Q: What does RPBE//r²SCAN+rVV10 give for the reaction SiHCl3(g) + H* → SiHCl2* + HCl(g) (exchange with a surface group; the two bonds swap partners) at a surface Si atom on hydrogen-passivated silicon (001) surface with 2×1 periodicity (2.36 nm² cell) (remark: not checked against measurements)?
A: The adsorption energy before reaction (negative if bound) is 0.24 eV, the reaction energy (from the separated reactants to the separated products) is 0.92 eV, the reaction energy (from the separated reactants to the adsorbed products, before desorption) is 1.29 eV and the desorption energy of the gaseous product is -0.36 eV.